MnHf2As2 [Cm] was studied in DFT-PBEsol, where its average bond length from Mn to its 8 closest atoms equals 2.644 Å and its average bond length from Hf to its 8 closest atoms equals 2.815 Å.